Simulation summary

| formula | symmetry | method | result |
|---|---|---|---|
| LiSc2Po2Te2 | R-3m | r²SCAN+rVV10 | computed energy gap 0.00 eV |
| tetrachlorostannane | P2$_{1}$/c, #14 | r²SCAN+rVV10 | cell volume per atom 25.9 Å3/atom |
| HfO2: polar orthorhombic HfO2 with 1 N, 1 Zr and 1 H added, and 1 Hf and 1 O removed, structure 33f8da | - | PBEsol | energy difference ΔE with respect to the starting configuration 0.35 eV |
| Cs$_{2}$SnCl$_{4}$ | Fmm2, #42 | r²SCAN+rVV10 | mass per unit volume 3.36 g/cm³; formation energy ΔE$_{cp}$ relative to the most competing phases 31 meV per atom; E$_{coh}$ 3.34 eV/atom |
| La$_{3}$Bi | Pm-3m, #221 | DFT (PBE) | heat of formation -0.52 eV/atom |
| La$_{3}$Rh$_{4}$As$_{4}$ | Pmmm, #47 | DFT (r2SCAN) | mass per unit volume 8.39 g/cm³; E$_{coh}$ 5.29 eV/atom; total DOS at the Fermi energy 0.289 per eV per atom |
| CdAl2Se2S2 | C2 | DFT (PBEsol) | heat of formation -0.87 eV/atom |
| Na$_{4}$Y$_{3}$InO$_{8}$ | C2, #5 | hybrid DFT (HSE06) | computed smallest direct gap 5.04 eV |